Computed values

- Rh (space group Fm-3m), In_Rh at the (111) CTB: r²SCAN QTAIM charge of In in the site adjacent to the fault plane 0.80 e, d<sub>NN</sub>(In), site closest to fault plane 2.731 angstrom, Bader charge on In in the bulk-like region far from the fault 0.81 e, In nearest-neighbour distance far from the fault plane 2.728 angstrom, relaxation volume far from the fault 5.4 Å3
- Ge (space group Fd-3m), In on Ge's site at the extrinsic stacking fault on (111), charge 0, with its carrier, as in a heavily doped crystal: r2SCAN (VASP) QTAIM charge of In in the site adjacent to the fault plane 0.4 e, minimum In–Ge separation for the site nearest the fault plane 2.553 angstrom, off-center displacement of In at the site closest to the fault plane 0.00 angstrom, Bader charge on In in the bulk-like region far from the fault 0.4 e, smallest indium–germanium separation well away from the fault 2.562 angstrom, In off-site displacement (far from the fault plane) 0.00 angstrom
- bixbyite In<sub>2</sub>O<sub>3</sub> (space group Ia-3), N interstitial, charge +3, atom: In with 6 O at 2.08 to 2.43 Å, 2.8 Å from the defect: r²SCAN ground-state partial charge on indium from Bader analysis 1.93 e, change in In Bader charge relative to the perfect crystal -0.01 e
- CuAu-type In<sub>0.5</sub>Ga<sub>0.5</sub>As, complex of a Si-on-Ga substitution and the H interstitial, alternating In and Ga (001) planes (real alloy largely random), charge state 0: r²SCAN average net Bader charge of 2 indium atoms at a distance of 4.4 Å from the defect centre 0.71 e, average net Bader charge of 2 gallium atoms at a distance of 4.5 Å from the defect centre 0.68 e, average net Bader charge of 2 indium atoms at a distance of 4.5 Å from the defect centre 0.71 e, Bader charge on a single Ga atom at 5.4 Å from the defect centre 0.66 e
- InGaZnO4 (space group P2/m), N on O's site next to a vacancy of In, Ga and Zn ordered in rows, charge +2, on the In site with 6 O at 2.15 to 2.21 Å and the O site with 1 Ga at 1.94 Å and 3 In at 2.21 to 2.23 Å, atom: In with 6 O at 2.10 to 2.45 Å, 2.3 Å from the defect: r²SCAN ground-state partial charge on indium from Bader analysis 1.91 e, change in In Bader charge relative to the perfect crystal -0.03 e